First-principles data

a (100)-oriented B19 PtMo surface (4.5 Å film) was studied in GGA-PBE, where its E_surf equals 2.17 J m-2.
Within SCAN, a sheet of Sn2Ge2Se3S5 (remark: doubtful) is found to have an electron affinity (EA) of 5.67 eV.
A neutral Te vacancy (6-fold site) in antimony telluride in R3̄m, rhombohedral (35-atom cell, Sb-rich) was studied in SevenNet-0+D3(BJ) (machine-learned potential), where its E_f equals 0.90 eV.
Within GGA-PBEsol, a (110)-oriented cubic boron arsenide surface (15.2 Å film) is found to have an E_surf of 1.70 J m-2.
A thin film exposing the (001) face of Al₃Ru₂ (about 7 Å thick, with Cu for the outermost Al) was studied in GGA-PBE, where its electronic DOS in a window of about ±0.2 eV centered on the Fermi energy equals 1.143 states/eV per atom.
Within r²SCAN, the (100) surface of ZrO2 in P42/nmc (14.3 Å film) (remark: doubtful: it includes the strain energy of another functional's geometry) is found to have an E_surf of 1.35 J m-2. Experimentally, ZrO2 (tetragonal, P42/nmc) has a mean surface energy of 0.9 J/m² (nanostructure, surface enthalpy, nanocrystalline samples, area from XRD crystallite size, oxide melt solution calorimetry).
a (112̄0)-oriented Cd₃MgS₂Te₂ surface in R3m, rhombohedral (4.3 Å film) was studied in GGA-PBEsol, where its calculated minimum direct band gap equals 2.244 eV.
Within GGA-PBE, In₂K₅Cs₇As₆ in Pm, monoclinic is found to have an E_form of -0.39 eV/atom.
A thin film exposing the (100) face of In₂NP (about 8 Å thick (on the ordered crystal's own axes)) was studied in HSEsol, where its calculated minimum direct band gap equals 1.629 eV.
Within rVV10, a Bi atom occupying a Sn lattice site in SnGeBr₂I₂ in P2/m, monoclinic (1 in 4) is found to have a unit-cell parameter a of 6.547 Å, a lattice parameter b of 4.290 Å, a c of 7.654 Å, a ⟨dNN⟩ (dopant site, 6-fold coordination) of 3.193 Å and a relative change in mean atomic volume of 0.573 %.
A neutral Ba vacancy in PbFCl-type BaFCl (24-atom cell) was studied in r²SCAN, where its cell spin magnetic moment equals 2.001 Bohr magnetons and its highest spin magnetic moment among all atomic sites equals 0.266 Bohr magnetons.
Within r2SCAN+rVV10, the (110) surface of rutile (titanium dioxide) (6.4 Å film) is found to have an E_surf of 0.72 J m-2. As measured, TiO2 (rutile, P42/mnm) has a mean surface energy of 2.2 J/m² (calorimetry).
RuSe2 in Pa-3 was studied in GGA-PBEsol, where its unit-cell parameter a equals 5.919 Å, its calculated density equals 8.296 g/cm^3, its average nearest-neighbor distance equals 2.461 Å and its minimum distance between any two atoms equals 2.461 Å. When it is measured, a = 5.92 Å (C2 (pyrite type)) and the density is 8.25 g/cm³ (pyrite).
a (010)-oriented InScN₂ surface in Pmmn, orthorhombic (6.8 Å film) was studied in LDA, where its average nearest-neighbor distance equals 2.215 Å, its z_max − z_min of the slab's atomic positions equals 4.557 Å and its minimum distance between any two atoms equals 2.163 Å.
Within GGA-PBE, Cu₄OSe in P4̄3m, cubic (remark: doubtful: it includes the strain energy of another functional's geometry) is found to have an E_form of -0.16 eV/atom.
Within GGA-PBEsol, the (100) surface of HfSiO in P4/nmm (4.9 Å film) is found to have an average nearest-neighbor distance of 2.202 Å, a z_max − z_min of the slab's atomic positions of 3.710 Å and a minimum distance between any two atoms of 2.006 Å.